First-principles data

[r2SCAN-D4//ωB97X-D3(BJ)] gas-phase dissociative ionization e⁻ + GeMe3(SMe) → GeMe3⁺ + SMe + 2 e⁻ (remark: not checked against measurements): thermodynamic threshold (T = 0 K) = 9.60 eV